Computed values

Formula, Space group, Case, Theory, Result
tetragonal CsNa2SbSe4, "I-42m, No. 121", -, MACE-MPA-0 (machine-learned potential), formation enthalpy -0.81 eV/atom
orthorhombic Si4Ge3Sn, "Pmm2, No. 25", +1.5% biaxial strain in the (010) plane, r2SCAN meta-GGA, average volume per atom 23.2 Å³/atom
orthorhombic Mg2PSb3, "Cmc2_1, No. 36", -, PBE0, average volume per atom 30.9 Å³/atom
orthorhombic RuPt4NiSi4, "Amm2, No. 38", -0.5% uniaxial strain along [100], N12, density of states within about 0.2 eV of the Fermi energy 0.475 states/eV per atom